Calculations on the reaction SiCl4(g) → SiCl3* + Cl* (dissociative adsorption) at two bonded surface atoms (bare Si and bare Si) on otherwise hydrogen-terminated Si(110) surface (1.25 nm² slab cell) with HSE06-D3(BJ)//r²SCAN+rVV10 with a ωB97M-V cluster correction (remark: r2SCAN+rVV10 missed its lab check on barriers) yield an Ea from the adsorbed state of 0.42 eV, a ΔETS with reactants at infinite separation as reference of -0.06 eV, a reverse activation energy of 2.30 eV and an overall kinetic barrier (largest cumulative energy climb between any state and a later one) of 0.42 eV. Calculations on the reaction O-H* + HfCp(OMe)3 → O-Hf(OMe)3* + CpH (HfCp(OMe)3 = (cyclopentadienyl)trimethoxohafnium) on β-Si3N4(0001) with 6.0 OH/nm² and 6.0 NH/nm² (lateral cell area: 1.50 nm²) with optB88-vdW//r²SCAN+rVV10 (remark: r2SCAN+rVV10 missed its lab check on barriers; a higher saddle may lie on the way; the slab has a lower form) yield an activation barrier relative to the adsorbed state of 0.99 eV and a ΔE‡ relative to the separated reactants of -0.35 eV. Calculations on the reaction OH* + PhPO3H2 → C6H6O3P* + H2O (PhPO3H2 = phenylphosphonic acid) on SiOCH model surface of methylated a-SiO2 (2.8 Si-CH3/nm², 1.4 OH/nm²) (lateral cell area: 1.45 nm²) with rev-vdW-DF2//r²SCAN+rVV10 (remark: r2SCAN+rVV10 missed its lab check on barriers; one patch of a glass that a learned potential made; the slab may have a lower form) yield an activation barrier relative to the adsorbed state of 1.88 eV and a ΔE‡ relative to the separated reactants of 0.56 eV. Calculations on the reaction SnH3* → SnH* + H2(g) (elimination from an adsorbed fragment; the group's H leaves with one of its own H atoms) at two bonded surface atoms (Ge-SnH3 and Ge-H) on otherwise hydrogen-terminated Si(110) surface (1.25 nm² slab cell) with r²SCAN+rVV10 (remark: not checked against measurements; a higher saddle may lie on the way; the surface rearranged as it relaxed) yield an activation barrier of 1.37 eV and a reverse activation barrier measured from the adsorbed final state of 0.86 eV.